Calculated properties

| compound | symmetry | case | theory | result |
|---|---|---|---|---|
| Li2TiO3 | C2/m | (10-1) surface | r²SCAN | ionization potential 6.25 eV |
| YGe₂(170) surface | Cmmm | - | GGA-PBEsol | surface energy 0.84 J/m2 |